Crystal, Symmetry, Method, V/N [Å^3/atom]
GaCr(BO3)2, R-3, hybrid DFT (HSE06), 8.6